First-principles data

With SOGGA, we obtain for a neutral neodymium vacancy (V_Nd) in IrNdSi3 (I4mm, No. 107) (25-atom cell) a density of states within about 0.4 eV of the Fermi energy of 1.198 states/eV per atom, a spin polarization ratio near the Fermi energy of 70.66 %, a total spin magnetic moment of the cell of 12.98 μ_B and a largest local magnetic moment (spin contribution) of 2.956 μ_B.

With PBEsol, we obtain for a neutral Mg interstitial in Mg7TiH16 (Fm-3m) (24-atom cell) a density of states within about 0.4 eV of the Fermi energy of 0.099 states/eV per atom, a total spin magnetic moment of the cell of 0.000 μ_B and a largest local magnetic moment (spin contribution) of 0.000 μ_B.